Calculated properties

Cu$_2$Pd$_5$Pt$_5$ (C2/m, no. 12) was studied in DFT (r2SCAN), where its Drude plasma frequency calculated with r2SCAN equals 4.68 eV, its line resistivity at 8 nm linewidth and 300 K (square cross-section, r2SCAN) equals 28.2 micro-ohm cm, its Ziman resistivity ρ$_e$-ph at T = 77 K (r²SCAN) equals 3.08 micro-ohm cm, its Drude relaxation time at 300 K (r2SCAN) equals 13.1 fs, its r2SCAN phonon-limited TCR at 300 K equals 0.352 % per K and its r2SCAN electrical resistivity anisotropy ratio (max/min) equals 1.53. Ti4GeSi7 (I212121) was studied in DFT (r2SCAN), where its Drude plasma frequency calculated with r2SCAN equals 4.84 eV, its line resistivity at 8 nm linewidth and 300 K (square cross-section, r2SCAN) equals 26.3 micro-ohm cm, its Ziman resistivity ρ$_e$-ph at T = 77 K (r²SCAN) equals 1.04 micro-ohm cm, its Drude relaxation time at 300 K (r2SCAN) equals 14.9 fs, its phonon-limited TCR at 300 K equals 0.416 % per K and its r2SCAN electrical resistivity anisotropy ratio (max/min) equals 1.11. Sc6Se2S (P21/c) was studied in DFT (r2SCAN), where its Drude plasma frequency calculated with r2SCAN equals 1.66 eV, its line resistivity at 8 nm linewidth and 300 K (square cross-section, r2SCAN) equals 168.6 micro-ohm cm, its Ziman resistivity ρ$_e$-ph at T = 77 K (r²SCAN) equals 23.49 micro-ohm cm, its electron mean free time in the Drude model at 300 K equals 11.8 fs, its r2SCAN phonon-limited TCR at 300 K equals 0.365 % per K and its r2SCAN electrical resistivity anisotropy ratio (max/min) equals 1.24. AgRu$_5$Sc$_6$ (Immm, no. 71) was studied in DFT (r2SCAN), where its Drude plasma frequency calculated with r2SCAN equals 5.29 eV, its line resistivity at 8 nm linewidth and 300 K (square cross-section, r2SCAN) equals 16.5 micro-ohm cm, its Ziman resistivity ρ$_e$-ph at T = 77 K (r²SCAN) equals 1.21 micro-ohm cm, its electron mean free time in the Drude model at 300 K equals 20.82 fs, its r2SCAN phonon-limited TCR at 300 K equals 0.369 % per K and its r2SCAN electrical resistivity anisotropy ratio (max/min) equals 1.13. DySnZr (P4/nmm, no. 129) was studied in DFT (r2SCAN), where its Drude plasma frequency calculated with r2SCAN equals 2.70 eV, its line resistivity at 8 nm linewidth and 300 K (square cross-section, r2SCAN) equals 58.4 micro-ohm cm, its Ziman resistivity ρ$_e$-ph at T = 77 K (r²SCAN) equals 10.08 micro-ohm cm, its Drude relaxation time at 300 K (r2SCAN) equals 12.1 fs, its phonon-limited TCR at 300 K equals 0.352 % per K and its r2SCAN electrical resistivity anisotropy ratio (max/min) equals 3.65. C$_3$HfTi$_2$ (Immm, no. 71) was studied in the bands' velocities (r²SCAN, with PBEsol's spin-orbit correction), where its Drude plasma frequency calculated with r2SCAN equals 3.55 eV. Ta4Nb2C5 (C2/m) was studied in DFT (r2SCAN), where its Drude plasma frequency calculated with r2SCAN equals 3.84 eV, its line resistivity at 8 nm linewidth and 300 K (square cross-section, r2SCAN) equals 45.3 micro-ohm cm, its Ziman resistivity ρ$_e$-ph at T = 77 K (r²SCAN) equals 3.92 micro-ohm cm, its Drude relaxation time at 300 K (r2SCAN) equals 9.7 fs, its r2SCAN phonon-limited TCR at 300 K equals 0.434 % per K and its r2SCAN electrical resistivity anisotropy ratio (max/min) equals 1.50. Within DFT (r2SCAN), As$_2$LaPt$_8$ (C2/m, no. 12) is found to have a Drude plasma frequency calculated with r2SCAN of 3.44 eV, a line resistivity at 8 nm linewidth and 300 K (square cross-section, r2SCAN) of 46.6 micro-ohm cm, a Ziman resistivity ρ$_e$-ph at T = 77 K (r²SCAN) of 8.24 micro-ohm cm, a Drude relaxation time at 300 K (r2SCAN) of 10.6 fs, a phonon-limited TCR at 300 K of 0.345 % per K and a r2SCAN electrical resistivity anisotropy ratio (max/min) of 2.76. ScNi8P2 (C2/m) was studied in DFT (r2SCAN), where its Drude plasma frequency calculated with r2SCAN equals 3.40 eV, its line resistivity at 8 nm linewidth and 300 K (square cross-section, r2SCAN) equals 33.6 micro-ohm cm, its Ziman resistivity ρ$_e$-ph at T = 77 K (r²SCAN) equals 2.81 micro-ohm cm, its Drude relaxation time at 300 K (r2SCAN) equals 20.3 fs, its phonon-limited TCR at 300 K equals 0.378 % per K and its r2SCAN electrical resistivity anisotropy ratio (max/min) equals 1.77. MgPt$_7$ (Fm$\bar{3}$m, no. 225) was studied in the bands' velocities (r²SCAN, with PBEsol's spin-orbit correction), where its Drude plasma frequency calculated with r2SCAN equals 5.68 eV. ScNiSi (Pnma) was studied in DFT (r2SCAN), where its Drude plasma frequency calculated with r2SCAN equals 3.38 eV, its line resistivity at 8 nm linewidth and 300 K (square cross-section, r2SCAN) equals 29.1 micro-ohm cm, its phonon contribution to the electrical resistivity at 77 K (Ziman formula) equals 4.75 micro-ohm cm, its Drude relaxation time at 300 K (r2SCAN) equals 11.7 fs, its r2SCAN phonon-limited TCR at 300 K equals 0.378 % per K and its r2SCAN electrical resistivity anisotropy ratio (max/min) equals 3.46. Within DFT (r2SCAN), GaNbTi (P6$_3$/mmc, no. 194) is found to have a Drude plasma frequency calculated with r2SCAN of 3.40 eV, a line resistivity at 8 nm linewidth and 300 K (square cross-section, r2SCAN) of 28.0 micro-ohm cm, a Ziman resistivity ρ$_e$-ph at T = 77 K (r²SCAN) of 3.05 micro-ohm cm, a Drude relaxation time at 300 K (r2SCAN) of 15.7 fs, a r2SCAN phonon-limited TCR at 300 K of 0.381 % per K and a resistivity anisotropy ρ$_{max}$/ρ$_{min}$ of 1.98.